{"formula": "FeCo3Pd3 (100) surface", "sg": "Imm2, orthorhombic", "case": "6.6 Å slab", "xc": "DFT (PBEsol)", "work function [eV]": 4.51}
{"formula": "Pr2NBi (100) surface", "sg": "P4/nmm, tetragonal", "case": "4.6 Å slab", "xc": "PBEsol+SOC", "work function [eV]": 2.85}
{"formula": "Sc3Pd2Zn", "case": "(110)-cut slab, ~9 Å thick, outermost Pd replaced by Cu", "xc": "DFT (r2SCAN)", "work function [eV]": 3.64}
{"formula": "Ca2Pd6Sb (100) surface", "sg": "C2/m, monoclinic", "case": "9.5 Å slab", "xc": "DFT (PBEsol)", "work function [eV]": 3.90}
{"formula": "WTi2O6", "case": "(10-10) film, about 13 Å thick (on the ordered crystal's own axes), with Mo for the outermost Ti", "xc": "hybrid DFT (HSE06)", "remark": "doubtful", "work function [eV]": 3.14}
{"formula": "Ta2NbMo8", "sg": "C2/m", "case": "(001) surface, 20.5 Å film", "xc": "hybrid DFT (HSE06)", "work function [eV]": 3.66}
{"formula": "La2Pd6Zn (0001) surface", "sg": "P-3m1, trigonal", "case": "11.7 Å slab", "xc": "rev-vdW-DF2", "work function [eV]": 4.74}
{"formula": "SrNiSi3 (100) surface", "sg": "I4mm, tetragonal", "case": "10.4 Å slab", "xc": "DFT (LDA)", "work function [eV]": 3.89}
{"formula": "Au2Al (010) surface", "sg": "Cmc2_1, orthorhombic", "case": "17.7 Å slab", "xc": "HISS", "work function [eV]": 4.79}
{"formula": "Ni2GaS3 (010) surface", "sg": "Cc, monoclinic", "case": "10.8 Å slab", "xc": "DFT (PBEsol)", "work function [eV]": 5.45}
{"formula": "MgSc2Hf", "sg": "P4/mmm", "case": "(110) surface, 11.3 Å film", "xc": "MGGAC", "work function [eV]": 3.40}
{"formula": "Nb3Se2", "sg": "I4/mmm, tetragonal", "case": "nanosheet, 3-layer", "xc": "rVV10", "work function [eV]": 4.13}